| formula | space group | theory | result |
|---|---|---|---|
| Zn2SnS4 | I-4 | HSE | calculated least direct gap 2.61 eV; calculated band gap with spin-orbit coupling 2.58 eV |
| LaSbS3 | P21/c, No. 14 | r2SCAN+rVV10 | density 4.61 g/cm³; energy above competing phases 36 meV/atom; cohesive energy 4.64 eV/atom |
| CuInTeS(010) surface | Cc, No. 9 | HSE06, as a correction to r2SCAN+rVV10 | ionisation energy by HSE06 5.40 eV; electron affinity by HSE06 at the most stable face 4.14 eV |
| Ga4GeS4 | Pa-3 | r²SCAN | density 4.17 g/cm³; energy above competing phases 8 meV/atom; cohesive energy 3.69 eV/atom |